According to harmonic transition-state theory on RPBE//rev-vdW-DF2, the reaction Sc(Me-amd)Cp2* → Sc(CH3NC(CH3)NCH2)Cp2* + H* on Al/Sc-terminated Al3Sc(111) precovered with 2.5 CH3CH(CH2)CH3 per nm² (2.03 nm² cell, Me-amd: N,N'-dimethylacetamidinate) (remark: may be too fast, as any rise to the separated fragments isn't counted; the reactant is unbound in this method, so this means little) has a 200 °C forward rate constant, log10(k/s⁻¹) of -1.1, a 300 °C forward rate constant, log10(k/s⁻¹) of 1.3 and a 400 °C forward rate constant, log10(k/s⁻¹) of 3.0. According to rev-vdW-DF2//r2SCAN+rVV10, the reaction O-H* + SiMe(NMe2)3 → O-SiMe(NMe2)2* + HNMe2 (first ligand exchange) on α-cristobalite SiO2(101) slab with 4.9 single Si–OH groups per square nanometer of surface (simulation cell of area 1.63 nm²) (remark: r2SCAN+rVV10 missed its lab check on barriers) has an activation barrier (largest energy increase from a minimum to a saddle) of 0.62 eV, a relative energy of the TS (separated reactants = 0) of -0.37 eV, a ΔE‡_rev, largest minimum-to-saddle increase of 0.94 eV and an overall ΔE‡ including the desorption step (greatest rise from any state to any that follows it) of 0.62 eV. At the ωB97X-D3(BJ) level, the complex of Hf(SiCl3)I3 with SiCl3I resulting from gas-phase silyl group transfer between HfI4 and Si2Cl6 (multiplicity: singlet) shows a d(Si–I) for the bond formed by the reaction of 2.44 angstrom and a Mayer bond order of the Si–I bond formed in the reaction of 1.07. At the r2SCAN level, interstitial P in amorphous Ti37Al27C36 (inserted into the largest voids, then relaxed, average over sites) (remark: not checked against measurements; a learned potential made the glass; an estimate, as the glass settled further at some sites) shows a heat of solution relative to bulk P of -0.49 eV. According to PBEsol, Mn in place of an interfacial Sc atom in the Al3Sc(111)/Ti(0001) coincidence cell (interfacial solute density of one atom per 0.87 nm², 1:4 surface cells in coincidence at 0°, titanium layer strained by -1.6% and -1.6%) (remark: the same calculation in r2SCAN missed its lab check; an idealized interface, with no sites tried inside the Ti; the conductor would break within itself first) has a solute-induced change in the work of separation per solute atom in the Rice-Wang model, solute on the Al3Sc side after fracture (negative = embrittling) of 0.28 eV. According to r2SCAN+rVV10 on r2SCAN geometries, one impact of a neutral 50 eV Xe atom on clean monoclinic HfO2(-111) surface (normal incidence, impact line 0.80 Å from an O atom 1.2 Å below the top and 1.59 Å from a Hf atom 1.2 Å below the top, slab at 0 K) (remark: not checked against measurements; one trajectory, not a mean) has a total-energy difference, final state (relaxed slab, departed species at rest) minus initial state (undisturbed slab, free projectile) of 6.31 eV. At the r2SCAN+rVV10 level, a free-standing (001) slab of polar orthorhombic (Pca21) Hf0.5Zr0.5O2 with 6 cation layers (polar axis c, Hf and Zr in alternate planes, 1×2 cell, with 2 × (OH⁻ added on the positive face and H⁺ added on the negative face), doped with 1 La for Hf and 1 F for O per 53 Å² cell, dopants in the outermost cation layer at the polarization's positive face) (remark: this method missed its lab check; includes a lasting rearrangement of the host with the dopants in the middle; includes a rearrangement of a face with the dopants in the middle) shows an energy change on moving La from the middle of the film to the given site (negative if favorable) of -1.573 eV per La. At the r2SCAN+rVV10 level, the reaction Si-H + NH3 → Si-NH2 + H2 of one molecule with one Si-H bond in silicon (amorphous, hydrogenated, 10 at.% H, cell formula H12Si108) (for a typical Si–H bond of 1.5 Å, d(Si–H) = 1.50 Å and d(Si–Si) = 2.33, 2.35, 2.48 Å at the attacked Si, departing H coordinated to 1 Si) (remark: this method missed its lab check on reaction energies; a learned potential made the glass; some cells of the glass have a lower form) shows an E(reacted glass) + E(gas-phase by-product) − E(pristine glass) − E(gas-phase reactant) of -0.09 eV. According to LAK on r2SCAN geometries, an In atom (bonded to 5 O and 1 H; to 5 O without the defect; 1.95 Å from the defect) at interstitial H (charge -1; as H on metal; nearest metals In at 1.9 Å, In at 2.0 Å, Zn at 2.3 Å, Zn at 2.8 Å and In at 3.2 Å) in amorphous 3:1:2 indium-gallium-zinc oxide (remark: such values missed their lab check, which had only other elements; a learned potential made the glass; usually not the lowest form at this charge) has a ¹¹⁵In nuclear quadrupole coupling constant (C_Q) of 231 MHz. According to RPBE//rev-vdW-DF2, HCHO* → HCO* + H* on acac-precovered Rh(111) (1.9 acac/nm²) (1.57 nm² cell, acac: acetylacetonate) (remark: the clean surface's cell may differ in width) has a difference in gas-referenced transition-state energy between the covered and clean surfaces (covered − clean) of 0.14 eV. At the harmonic transition-state theory on RPBE//rev-vdW-DF2 level, the reaction Co(iPr-dad)2* → Co(iPr-dad)* + iPr-dad* on Si-terminated CoSi2(111) precovered with 16.1 Si per nm² (1.49 nm² cell, iPr-dad: 1,4-diisopropyl-1,4-diazabutadiene) (remark: the surface itself rearranges; only an estimate, as no saddle converged; may be too fast, as any rise to the separated fragments isn't counted) shows a log10 γ at 300 °C, γ = reaction probability per gas-surface collision of -30.0. According to rev-vdW-DF2, SiH3N(CH3)2* on Si-terminated Mo3Si(110) precovered by PF3* at 3.7 nm⁻² (A = 1.35 nm²) (remark: this method missed its lab check on clean surfaces; the layer rearranges into a higher form than its reference, and a lower one may exist) has an E_ads (negative if bound) of -1.41 eV and a ΔE_ads relative to the clean surface (positive = weaker adsorption) of 0.85 eV. According to r2SCAN, interstitial O paired with Ti substituting for Co in cobalt (Fm-3m, cubic) (N = 108 sites, r = 3.08 Å, 3 common host neighbours, CN(O) = 6 Co, moments aligned antiparallel) has a μ(Ti) of 0.78 μB and a μ(O) of 0.17 μB. According to r2SCAN, stannic oxide (P42/mnm, tetragonal) (rutile type, tensile loading in the [110] direction, transverse and shear stresses relaxed) (remark: not checked against measurements; in r2SCAN an instability sets in before the peak) has a nominal tensile strain at the stress maximum of 15 %. According to HSE06, Br on O's site in Dy2O3 (Ia-3) has a nearest-neighbour Br–Dy distance, charge state +1 of 2.59 angstrom, a displacement of Br from the lattice site in charge state +1 of 0.47 angstrom, a nearest-neighbour Br–Dy distance, charge state 0 of 2.59 angstrom, a displacement of Br from the lattice site in charge state 0 of 0.46 angstrom, a nearest-neighbour Br–Dy distance, charge state -1 of 2.59 angstrom and a displacement of Br from the lattice site in charge state -1 of 0.45 angstrom. According to r2SCAN+rVV10, the reaction Sr-O + H2 → Sr-H + H-O of one molecule with one Sr-O bond in glassy SrTiO3 (at one 2.54 Å bond picked for a low transition state, with the attacked Sr bonded to 7 O, and the leaving O to 1 Ti and 3 Sr at angles of 100°, 104° and 146° to the bond, at the transition state) (remark: a learned potential made the glass; other bonds change too; reducing the cations instead may be far more favourable; the attacked bond doesn't fully break) has a partial-Hessian imaginary frequency (remaining host atoms fixed) of 238 1/cm, a distance between the attacked Sr and the leaving O of 2.64 angstrom, a Sr–H distance (attacked atom to the molecule's attacking atom) of 2.78 angstrom, a H···H distance (attacking atom of the molecule to transferred atom) of 1.01 angstrom and a distance d(O–H) between the leaving and transferred atoms of 1.21 angstrom.